Simulation summary

According to r2SCAN, P_Co at the Σ3 (112)[1-10] STGB in fluorite-type CoSi$_{2}$ (solute coverage of 0.96 nm⁻²) (remark: not checked against measurements) has a segregation energy from the same sort of site in bulk CoSi2 (negative if bound) (most stable site) of -0.52 eV.